First-principles data

formula	case	theory	remark	result
Fd-3m germanium host with beryllium impurities at 3.12% occupancy of the Ge site (1.4×10²¹ cm⁻³)	neutral dopants in a periodic supercell, undoped r2SCAN lattice parameters, without SOC, CBM taken at L	r²SCAN	not checked against measurements	rigid-band EV − EF of the undoped host at the same hole density 0.729 eV; g(EF) of the undoped host in the rigid-band model at equal hole concentration 6.9e+21 per eV per cm³
Fd-3m silicon host with zinc impurities at 3.12% occupancy of the Si site (1.5×10²¹ cm⁻³)	periodic neutral impurities, r2SCAN lattice of the undoped host, spin-orbit coupling neglected	TASK on r²SCAN geometries	not checked against measurements	rigid-band EV − EF of the undoped host at the same hole density 0.673 eV; g(EF) of the undoped host in the rigid-band model at equal hole concentration 7.9e+21 per eV per cm³
InSb (F-43m) with Mg replacing 6.25% of the In atoms (9.0×10²⁰ cm⁻³)	without spin-orbit coupling, r2SCAN+rVV10 cell size and shape kept as before doping, periodically spaced neutral dopants	r²SCAN	not checked against measurements	distance of EF below the VB edge 0.288 eV; energy difference between the conduction band edge and the Fermi level (Ec − EF) 0.541 eV
N-substituted ZnSe (F-43m, Se-site dopant fraction 6.25%, dopant concentration 1.4×10²¹ cm⁻³)	periodic neutral impurities, r2SCAN lattice of the undoped host, spin-orbit coupling neglected	LAK on r²SCAN geometries	not checked against measurements	rigid-band EV − EF of the undoped host at the same hole density 0.220 eV; g(EF) of the undoped host in the rigid-band model at equal hole concentration 9.7e+21 per eV per cm³
GaSb (F-43m) with Be on 1.56% of the Ga sites (2.7×10²⁰ cm⁻³)	periodic array of neutral dopants, at the undoped r2SCAN+rVV10 lattice, no spin-orbit coupling	TASK on r²SCAN geometries	not checked against measurements	hole Fermi energy (Ev − EF) with the acceptors replaced by host atoms and their holes compensated by jellium 0.175 eV
InAlP2 (P-4m2) with Zn on 6.25% of the In sites (6.8×10²⁰ cm⁻³)	ordered alloy, periodic array of neutral dopants, at the undoped r2SCAN lattice, no spin-orbit coupling	TASK on r²SCAN geometries	not checked against measurements	rigid-band EV − EF of the undoped host at the same hole density 0.220 eV; g(EF) of the undoped host in the rigid-band model at equal hole concentration 6.5e+21 per eV per cm³
Cd-doped InAlP₂ (P-4m2, 6.25% of Al sites substituted, 6.8×10²⁰ cm⁻³)	ordered alloy, periodic dopants in charge state q = 0, undoped lattice parameters from r2SCAN, w/o SOC	TASK on r²SCAN geometries	not checked against measurements	hole Fermi energy (Ev − EF) with the acceptors replaced by host atoms and their holes compensated by jellium 0.218 eV
AlSb (F-43m) with Si on 6.25% of the Sb sites (1.1×10²¹ cm⁻³)	periodic array of neutral dopants, at the undoped r2SCAN+rVV10 lattice, no spin-orbit coupling	LAK on r²SCAN geometries	not checked against measurements	rigid-band EV − EF of the undoped host at the same hole density 0.281 eV; g(EF) of the undoped host in the rigid-band model at equal hole concentration 6.1e+21 per eV per cm³
diamond (Fd-3m) with B on 0.781% of the C sites (1.4×10²¹ cm⁻³)	periodic array of neutral dopants, at the undoped r2SCAN lattice, no spin-orbit coupling	LAK on r²SCAN geometries	not checked against measurements	hole Fermi energy (Ev − EF) with the acceptors replaced by host atoms and their holes compensated by jellium 0.345 eV
Be-substituted GaSb (F-43m, Ga-site dopant fraction 6.25%, dopant concentration 1.1×10²¹ cm⁻³)	without spin-orbit coupling, r2SCAN+rVV10 cell size and shape kept as before doping, periodically spaced neutral dopants	LAK on r²SCAN geometries	not checked against measurements	rigid-band EV − EF of the undoped host at the same hole density 0.388 eV; g(EF) of the undoped host in the rigid-band model at equal hole concentration 4.7e+21 per eV per cm³
InAs (F-43m) with Sn replacing 3.12% of the As atoms (5.6×10²⁰ cm⁻³)	without spin-orbit coupling, r2SCAN+rVV10 cell size and shape kept as before doping, periodically spaced neutral dopants	LAK on r²SCAN geometries	not checked against measurements	rigid-band EV − EF of the undoped host at the same hole density 0.176 eV; g(EF) of the undoped host in the rigid-band model at equal hole concentration 4.9e+21 per eV per cm³